First-principles data

ωB97X-D3(BJ) run on gaseous IrOBr2⁻, triplet, anion of: dibromooxoiridium finished: ω_harm (mode 1 of 6, numbered by increasing wavenumber) = 68 cm^-1, ω_harm (mode 2 of 6, numbered by increasing wavenumber) = 96 cm^-1, ω_harm (mode 3 of 6, numbered by increasing wavenumber) = 101 cm^-1, ω_harm (mode 4 of 6, numbered by increasing wavenumber) = 213 cm^-1, ω_harm (mode 5 of 6, numbered by increasing wavenumber) = 237 cm^-1, ω_harm (mode 6 of 6, numbered by increasing wavenumber) = 981 cm^-1
DFT (LDA) run on layered hexagonal ZnO with buckling suppressed by constraint, εxx = εyy = -1% referred to the wurtzite phase's (0001) plane (remark: not checked against measurements) finished: cell parameter a = 3.156 Å, lattice constant c = 4.890 Å
ωB97M-V//ωB97X-D3(BJ) run on electron-induced dipolar dissociation of gaseous PbF3 into F⁻ and PbF2⁺ (remark: not checked against measurements) finished: thermochemical threshold Eth(0 K) = 9.54 eV
DFT (r2SCAN) run on Re solute at the Σ13 (510)/[001] symmetrical tilt grain boundary of bcc Mo, solute replacing Mo at 2.2 Å from the GB plane, coverage of 1 atom per 0.76 nm² (remark: this method missed its lab check) finished: segregation energy from substitutional solution in bulk molybdenum (negative when the solute is bound) = -0.08 eV